First-principles data

At the HSE06 ΔSCF on r²SCAN geometries level, a Ga atom (with a share of the trapped electrons; neighbours O at 1.80 and 1.93 Å; nearest metal In at 2.66 Å; 1.65 Å from the defect) at an O vacancy holding one H (charge -1; as H on metal; the missing O was bonded to 1 In and 2 Ga; nearest metals Ga at 1.6 Å, Ga at 1.8 Å, In at 2.3 Å, Zn at 3.2 Å and Zn at 3.2 Å) in amorphous InGaZnO4 of low density (4.75 g/cm³) (remark: not checked against measurements; a learned potential made the glass; metals trap two of the electrons, and in HSE06 such forms are almost never as stable as charge +1; without the cell's charged background, about 0.2 eV higher per unit of positive charge) shows an EB(Ga 2p) − ⟨EB(Ga 2p, defect-free film)⟩ of 0.00 eV. According to r²SCAN ΔSCF, a Ga atom (neighbours O at 1.82, 1.84, 1.86 and 1.91 Å; nearest metal Ga at 2.97 Å; 2.85 Å from the defect) at an O vacancy (charge +2; the missing O was bonded to 3 Ga; nearest metals Ga at 2.6 Å, Ga at 2.8 Å, Ga at 2.8 Å, Ga at 3.0 Å and Ga at 3.2 Å) in amorphous Ga2O3 (remark: not checked against measurements; a learned potential made the glass; without the cell's charged background, about 0.2 eV higher per unit of positive charge) has an EB(Ga 2p) − ⟨EB(Ga 2p, defect-free film)⟩ of 0.60 eV.